Simulation summary

* pristine Ir(111), band of the rock of CH3 bonded to C (mixed with the wag of CH2 bonded to C and Ir; the 2nd highest in wavenumber of 3 such; 2 modes per cell) at the reacting site after the step ZnEt* → Zn* + Et* (earlier: ZnEt2 dissociates at its bond to Et), 1.0 nm² per periodic cell: rev-vdW-DF2 (remark: not checked against measurements; the product may have lower forms) per-cell infrared absorption intensity for light polarized normal to the surface 2.3 km/mol
* wurtzite GaN [P63mc], B on Ga's site next to Fe on Ga's site, charge -1, spin 2, about C1 symmetry, nucleus: Ga with 4 N at 1.91 to 1.97 Å, 3.23 Å from the atom with the most spin, mean of 2 alike: DD-PBE0 on HSE06 geometries e²qQ/h for ⁶⁹Ga -12.5 MHz, integrated spin magnetization in the atom's Voronoi volume 0.006 electrons